DFT results

| Formula | Symmetry | Functional | Remark | Result | measured |
|---|---|---|---|---|---|
| Ag with La in solid solution (500 K) | - | DFT-r2SCAN | - | free energy of grain boundary segregation -0.952 eV; minimum segregation energy -1.13 eV; ΔV per solute atom 19.2 Å^3 | - |
| film of InSe(0001) [P63/mmc] on tetragonal TlInSe2(100) | - | r2SCAN+rVV10 | - | interfacial work of separation 0.216 J/m2; shortest interatomic distance across the interface 3.54 Å; interface dipole potential -0.0580 eV | - |
| film of tetragonal Hf3Ge2(111) on hexagonal AlN(10-10) | - | r2SCAN+rVV10 | this method failed a lab check: work of separation | interfacial work of separation 2.77 J/m2 | - |
| Pnma BiF3(010) on F-43m GaN(100) | - | r2SCAN+rVV10 | - | interfacial work of separation 2.85 J/m2; shortest interatomic distance across the interface 1.89 Å; interface dipole potential -1.45 eV | - |
| film of rock-salt ThSe(100) on rock-salt ThP(100) | - | r2SCAN+rVV10 | - | interfacial work of separation 1.93 J/m2; shortest interatomic distance across the interface 2.95 Å; CPD -0.193 eV | - |
| hexagonal ZnS(10-10) covered by M'-GdTaO4(11-1) | - | r2SCAN+rVV10 with HSE06 band edges | 4f levels left out | valence-band edge of GdTaO4 above that of ZnS -2.02 eV; conduction-band edge of GdTaO4 above that of ZnS 0.139 eV | - |
| film of cubic LiBr(100) on rhombohedral BaTiO3(11-20) | - | r2SCAN+rVV10 | - | interfacial work of separation 0.660 J/m2; shortest interatomic distance across the interface 1.92 Å; interface dipole potential 1.18 eV | - |
| Ge/SiGe (Ge content 37.5%) heterojunction, coherently strained to (110)-oriented Si | - | HSE06+SOC | - | conduction-band edge of Si0.625Ge0.375 above that of Ge -0.0632 eV; valence-band edge of Ge above that of Si0.625Ge0.375 0.685 eV; calculated energy gap of Ge 0.173 eV; calculated energy gap of Si0.625Ge0.375 0.795 eV | - |
| tetragonal Sr4As2O(001) covered by rock-salt MgO(100) | - | r2SCAN+rVV10 with HSE06 band edges | - | valence-band edge of MgO above that of Sr4As2O -3.03 eV; conduction-band edge of MgO above that of Sr4As2O 1.91 eV | - |
| Cmcm Hf3AlN(001) on P63mc AlN(10-10) | - | r2SCAN+rVV10 | this method failed a lab check: work of separation | interfacial work of separation 2.39 J/m2 | - |
| film of cubic BaSe(100) on cubic ScNiSb(110) | - | r2SCAN+rVV10 | - | interfacial work of separation 0.724 J/m2; shortest interatomic distance across the interface 2.47 Å; interface dipole potential -1.83 eV | - |
| VW4B3 | I4/mcm | DFT-r2SCAN | - | magnetization M 0.00 μ_B/atom | - |
| ThCr2Si2-type LaCo2Si2 | - | DFT-r2SCAN | - | bulk modulus 110 GPa | - |
| film of monoclinic ZnWO4(010) on ε-ZnO2H2(001) | - | r2SCAN+rVV10 | - | interfacial work of separation 1.33 J/m2; shortest interatomic distance across the interface 1.97 Å; interface dipole potential -0.343 eV | - |
| SiO2(100) [P43212] covered by β-PbF2(111) | - | r2SCAN+rVV10 with HSE06 band edges | - | valence-band edge of PbF2 above that of SiO2 1.28 eV; conduction-band edge of PbF2 above that of SiO2 -0.885 eV | - |
| P4/nmm BiOCl(001) on C2/m As2Te3(100) | - | r2SCAN+rVV10 | - | interfacial work of separation 0.223 J/m2; shortest interatomic distance across the interface 3.44 Å; interface dipole potential 0.276 eV | - |
| R-3m NaErS2(0001) on R-3m TlErS2(0001) | - | r2SCAN+rVV10 with HSE06 band edges | 4f levels left out | valence-band edge of NaErS2 above that of TlErS2 -1.17 eV; conduction-band edge of NaErS2 above that of TlErS2 0.156 eV | - |
| film of trigonal Ag2F(10-10) on tetragonal ZnF2(110), coincidence cell 2 | - | r2SCAN+rVV10 | this method failed a lab check: work of separation | interfacial work of separation 0.819 J/m2 | - |
| Cu1 Na1 O12 Sr2 Ta2 Ti2 | P42/n, tetragonal | DFT-r2SCAN | - | shear modulus 109 GPa; elastic modulus 269 GPa | - |
| P63/mmc Sr(10-11) on P4/mmm TiAlN2(110) [rock salt (100)], fit 3 | - | r2SCAN+rVV10 | - | interfacial work of separation 0.762 J/m2; shortest interatomic distance across the interface 2.65 Å; CPD 0.121 eV | - |
| cubic FeRh(110) contact on SiC(110) [F-43m] | - | r2SCAN+rVV10 with HSE06 band edges | this method failed a lab check: a barrier's change between two metals on one substrate | electron barrier height 0.865 eV; hole barrier height 1.36 eV | - |
| film of cubic BaS(100) on rock-salt LiF(100) | - | r2SCAN+rVV10 | - | interfacial work of separation 0.355 J/m2; shortest interatomic distance across the interface 2.56 Å; interface dipole potential 0.212 eV | - |
| P-31m Li2ZrF6(10-10) on R-3c Al2O3(01-12) | - | r2SCAN+rVV10 with HSE06 band edges | - | valence-band edge of Li2ZrF6 above that of Al2O3 -3.70 eV; conduction-band edge of Li2ZrF6 above that of Al2O3 -2.92 eV | - |
| Ga2O3(100) (β-gallia structure) with a W(110) overlayer | - | r2SCAN+rVV10 with HSE06 band edges | - | electron barrier height 0.718 eV | W on Ga2O3 (β): Schottky barrier for electrons = 0.97 eV (single crystal, (-201) face, 298 K, W/Au contact, thermionic emission assumed) |